DFT results

NaTaSO2 [P4/mmm] by PBE => electron effective mass m* 0.29 mₑ
rhombohedral GaSc<sub>3</sub>O<sub>6</sub> (gallium scandium oxide) [R3], (0001) in-plane biaxial strain of +2% by HSE06 => computed lowest direct band-gap energy E<sub>dir</sub> 5.883 eV